Crystal & Symmetry & System & Functional & Ionization energy [eV] \\
\hline
BaZnO2 & P3_121, No. 152 & (01-12)-oriented surface & r²SCAN & 4.48 \\
BaCu2O2 & I4_1/amd, No. 141 & (100)-oriented surface & r²SCAN & 3.41 \\